Simulation summary

Compound, Case, Functional, Remark, Result
H-covered Si(111) with one adatom bound to each topmost Si, "etch step (*Si)SiCl3 + H2O(g) → *SiH + SiCl3(OH)(g) (H2O breaking the last Si-Si back bond), A_cell = 1.15 nm²", transition-state theory on r²SCAN+rVV10, this method missed its lab check on barriers, "log10 reaction rate (s⁻¹ per free site, from gas, 1 Torr, 25 °C) -23.1; log10 reaction rate (s⁻¹ per free site, from gas, 1 Torr, 250 °C) -12.2; log10 reaction rate (s⁻¹ per free site, from gas, 1 Torr, 600 °C) -6.2; log base 10 of the per-second reaction rate constant of the adsorbed species at 25 °C -18.0; log base 10 of the per-second reaction rate constant of the adsorbed species at 250 °C -6.0"
"SiO2(101) (α-cristobalite, 4.9 F/nm²)", "etch step (*O)3SiF + ClF3(g) → (*O)2SiF2 + *OClF2 (ClF3 breaking the Si-O back bond), A_cell = 1.63 nm²", transition-state theory on RPBE//r²SCAN+rVV10, r2SCAN+rVV10 missed its lab check on barriers; a lower path may exist, "log10 reaction rate (s⁻¹ per free site, from gas, 1 Torr, 25 °C) -20.3; log10 reaction rate (s⁻¹ per free site, from gas, 1 Torr, 250 °C) -11.3; log10 reaction rate (s⁻¹ per free site, from gas, 1 Torr, 600 °C) -6.4"
"clean Si(001)-2x1, one subsurface Ge just under the site", "reaction GeH4(g) → GeH3* + H* (dissociative adsorption) at the two atoms of one dimer (bare Si and bare Si), in-plane supercell area 2.36 nm²", transition-state theory on r²SCAN+rVV10, this method missed its lab check on barriers, "base-10 logarithm of the per-site rate (s⁻¹, per free site) of barrier crossing from the gas at 1 Torr and 400 °C 3.5; base-10 logarithm of the per-site rate (s⁻¹, per free site) of barrier crossing from the gas at 1 Torr and 600 °C 3.4; base-10 logarithm of the per-site rate (s⁻¹, per free site) of barrier crossing from the gas at 1 Torr and 800 °C 3.4; base-10 logarithm of the per-site rate (s⁻¹, per free site) of barrier crossing from the gas at 1 Torr and 1000 °C 3.4; log10[k(400 °C)/s⁻¹], starting from the adsorbed state 9.9; log10[k(600 °C)/s⁻¹], starting from the adsorbed state 10.4"
Cl-passivated Ge(110), "reaction GeH4(g) + Cl* → GeH3* + HCl(g) (exchange with a surface group; the two bonds swap partners) at a surface Ge atom, in-plane supercell area 1.36 nm²", transition-state theory on ωB97M-V//r²SCAN+rVV10 with a CCSD(T) cluster correction, not checked against measurements; includes the strain of a crowded layer, "base-10 logarithm of the per-site rate (s⁻¹, per free site) of barrier crossing from the gas at 1 Torr and 300 °C -19.4; base-10 logarithm of the per-site rate (s⁻¹, per free site) of barrier crossing from the gas at 1 Torr and 400 °C -16.1; base-10 logarithm of the per-site rate (s⁻¹, per free site) of barrier crossing from the gas at 1 Torr and 500 °C -13.6; log10[k(300 °C)/s⁻¹], starting from the adsorbed state -12.5; log10[k(400 °C)/s⁻¹], starting from the adsorbed state -9.1"